delafossite PdCoO2 (R-3m), neutral Co vacancy, 28-atom cell | DFT (PBE) | mean outward displacement of first-shell atoms from the defect site 0.112 Å | max. displacement of host atoms 0.117 Å
monoclinic ordered NiP0.5As0.5 (C2/m, no. 12), neutral vacant nickel site (next to 2 As, 2 Ni and 4 P), 32-atom cell | DFT (PBEsol) | mean outward displacement of first-shell atoms from the defect site -0.060 Å | max. displacement of host atoms 0.265 Å
GeSi9 (Cm), neutral Si vacancy (site 9 of 9), 30-atom cell | DFT (PBEsol) | mean outward displacement of first-shell atoms from the defect site -0.317 Å | max. displacement of host atoms 0.351 Å
monoclinic ordered Si1.5Ge1.5N4 (Pm, no. 6), neutral vacant nitrogen site (site 2 of 8), 28-atom cell | DFT (r2SCAN) | mean outward displacement of first-shell atoms from the defect site -0.073 Å | max. displacement of host atoms 0.265 Å
trigonal Ta2HfC3 (P-3m1, no. 164), neutral vacant hafnium site, 24-atom cell | DFT (r2SCAN) | mean outward displacement of first-shell atoms from the defect site 0.066 Å | max. displacement of host atoms 0.097 Å
rhombohedral Al3ScO6 (R3, no. 146), neutral vacant oxygen site (site 2 of 2), 40-atom cell | DFT (PBE) | mean outward displacement of first-shell atoms from the defect site -0.044 Å | max. displacement of host atoms 0.113 Å
hexagonal PbS (P6_3mc, no. 186), neutral vacant sulfur site, 36-atom cell | r²SCAN+rVV10 | mean outward displacement of first-shell atoms from the defect site -0.111 Å | max. displacement of host atoms 0.160 Å
SnGe3Si2N8 (R3m), neutral N vacancy (next to 3 Ge and 1 Sn), 28-atom cell | DFT (PBEsol) | mean outward displacement of first-shell atoms from the defect site -0.081 Å | max. displacement of host atoms 0.395 Å
tetragonal ordered Ge0.75Si0.25 (P-4m2, no. 115), neutral vacant germanium site (next to 2 Ge and 2 Si), 32-atom cell | DFT (PBE) | mean outward displacement of first-shell atoms from the defect site -0.202 Å | max. displacement of host atoms 0.354 Å
Sc5InN6 (P2/m), neutral N vacancy (site 3 of 4), 24-atom cell | DFT (r2SCAN) | mean outward displacement of first-shell atoms from the defect site 0.072 Å | max. displacement of host atoms 0.077 Å
orthorhombic ReMo3Te8 (Pmm2, no. 25), neutral vacant tellurium site (site 4 of 4), 24-atom cell | r²SCAN+rVV10 | mean outward displacement of first-shell atoms from the defect site -0.076 Å | max. displacement of host atoms 0.119 Å
tetragonal CSi7 (P-4m2, no. 115), neutral vacant carbon site, 32-atom cell | DFT (r2SCAN) | mean outward displacement of first-shell atoms from the defect site 0.030 Å | max. displacement of host atoms 0.335 Å
hexagonal WN (P6_3mc, no. 186), neutral vacant tungsten site, 36-atom cell | DFT (PBEsol) | mean outward displacement of first-shell atoms from the defect site 0.045 Å | max. displacement of host atoms 0.222 Å
trigonal Zn6S4SeTe (P3m1, no. 156), neutral vacant zinc site (site 3 of 6), 36-atom cell | DFT (PBEsol) | mean outward displacement of first-shell atoms from the defect site -0.169 Å | max. displacement of host atoms 0.191 Å
rhombohedral ordered In0.5Ga0.5P0.75As0.25 (R3m, no. 160), neutral phosphorus on the arsenic site, 32-atom cell | DFT (r2SCAN) | mean outward displacement of first-shell atoms from the defect site -0.055 Å | max. displacement of host atoms 0.065 Å
orthorhombic ordered Ge0.0625Si0.9375 (Amm2, no. 38), neutral vacant silicon site (site 7 of 8), 32-atom cell | DFT (r2SCAN) | mean outward displacement of first-shell atoms from the defect site -0.089 Å | max. displacement of host atoms 0.136 Å
moncheite (PtTe2), neutral vacant platinum site, 27-atom cell | DFT (PBEsol) | mean outward displacement of first-shell atoms from the defect site 0.128 Å | max. displacement of host atoms 0.128 Å
MgV2O6 (C2/m), neutral O vacancy (5-fold site), 27-atom cell | DFT (PBE) | mean outward displacement of first-shell atoms from the defect site -0.063 Å | max. displacement of host atoms 0.369 Å
Nb3Sb (P42/mmc), neutral Nb-on-Sb antisite, under -2.4% of biaxial strain in the (001) plane, 32-atom cell | DFT (LDA) | mean outward displacement of first-shell atoms from the defect site -0.014 Å | max. displacement of host atoms 0.024 Å
WRe2 (P-3m1), neutral W-on-Re antisite (next to 9 Re and 3 W), 24-atom cell | DFT (PBEsol) | mean outward displacement of first-shell atoms from the defect site 0.015 Å | max. displacement of host atoms 0.032 Å
Heusler Ni2MnSi, neutral manganese on the silicon site, 32-atom cell | DFT (PBEsol) | mean outward displacement of first-shell atoms from the defect site 0.048 Å | max. displacement of host atoms 0.048 Å
trigonal NbSi2 (P3_212, no. 153), neutral vacant silicon site, 27-atom cell | DFT (r2SCAN) (remark: doubtful: the result may have an error that comes from the set-up or the analysis) | mean outward displacement of first-shell atoms from the defect site -0.022 Å
tetragonal ordered Ge0.5Si0.5O2 (P-42_1m, no. 113), neutral vacant silicon site, 24-atom cell | DFT (PBEsol) | mean outward displacement of first-shell atoms from the defect site 0.097 Å | max. displacement of host atoms 0.132 Å
MoSi4C5 (P3m1), neutral C-on-Si antisite (site 2 of 4), 40-atom cell | DFT (r2SCAN) | mean outward displacement of first-shell atoms from the defect site -0.171 Å | max. displacement of host atoms 0.202 Å